Calculated properties

CaBiMgTaO6 (space group P21) by r²SCAN => magnetic moment 0.00 μB per atom
W3TeS5 (space group R3m), (11-20) surface by r²SCAN => surface energy 1.64 J/m²
orthorhombic cadmium pyroniobate (Cd2Nb2O7) (space group Ima2, orthorhombic), (010) face by r²SCAN => surface energy 1.35 J/m²
monoclinic Zr3TaC4(31-1) (space group C2/m, monoclinic) by r²SCAN => surface energy 1.63 J/m²
ScNbFeAl3 (space group R-3m), (0001) surface by r²SCAN => surface energy 1.92 J/m²
orthorhombic PdPt3Sc4O14 (space group Pmna, orthorhombic) by r²SCAN => volume 10.8 Å³ per atom
monoclinic GeSiB5 (space group Cm, monoclinic) by r²SCAN => volume 10.8 Å³ per atom
tetragonal KRu2Sb2 (space group I4/mmm, tetragonal) by r²SCAN+rVV10 => computed band gap 0.00 eV
monoclinic Al2Te5 (space group C2/c, monoclinic) by r²SCAN+rVV10 => density 4.81 g/cm³, energy above competing phases 16 meV/atom, cohesive energy 3.23 eV/atom
Cd3In3As2PSe3 (space group P3m1) by HSE06 => computed band gap 0.82 eV
orthorhombic La2Ni2Cu (space group Cmcm, orthorhombic) by r²SCAN => shear modulus 17 GPa, Young's modulus 46 GPa
rhombohedral Ti25N26 (space group R-3m, rhombohedral) by r²SCAN => bulk modulus 294 GPa
monoclinic K2MgGe (space group P21/m, monoclinic), NM calculation by r²SCAN => volume 34.5 Å³ per atom
rhombohedral Co2Pt3O8 (space group R-3m, rhombohedral) by r²SCAN+U => shear modulus 49 GPa, Young's modulus 133 GPa
orthorhombic GaAlSb2 (space group Pmn21, orthorhombic) by r²SCAN+rVV10 => formation energy -0.22 eV per atom
tetragonal Nb5In2Te2 (space group I4/mmm, tetragonal) by PBEsol => volume 21.1 Å³ per atom